First-principles data

[r²SCAN] AlGaCo2 [P4/mmm, No. 123]: magnetisation μ0M in r2SCAN = 0.00 T
[r²SCAN] TiFeSb [F-43m]: magnetisation μ0M in r2SCAN = 0.21 T
[r²SCAN] CrO5P [P4/n, No. 85]: magnetisation μ0M in r2SCAN = 0.15 T
[r²SCAN] AlFe8Sc3 [R3m, No. 160]: magnetisation μ0M in r2SCAN = 0.00 T
[r²SCAN] MnYSi [P4/nmm, No. 129]: magnetisation μ0M in r2SCAN = 0.00 T
[r²SCAN] Mn2MgI6 [P-31m, No. 162]: magnetisation μ0M in r2SCAN = 0.00 T
[r²SCAN] L10 NiCo: magnetisation μ0M in r2SCAN = 1.42 T
[r²SCAN] VMnFe4Si2 [R-3m]: magnetisation μ0M in r2SCAN = 0.54 T